Computed values

Within PBE, CuPt-ordered Al0.5Ga0.5As is found to have a frequency of the lowest Γ-point optical mode (negative values denote imaginary frequencies) of 66.23 1/cm. Within HSE06@PBE, cubic perovskite PbCsF3 (uniaxial strain ε = -0.5% along [111]) is found to have a computed smallest valence-to-conduction band gap at the same k-point of 3.284 eV. rhombohedral IrLaSr2O6 in R-3 was studied in MACE-MPA-0 (machine-learned potential), where its average volume per atom equals 15.2 A^3/atom. Within PET-OMat-S (machine-learned potential), rhombohedral TaLaBa2O6 in R-3 is found to have an average volume per atom of 16.6 A^3/atom.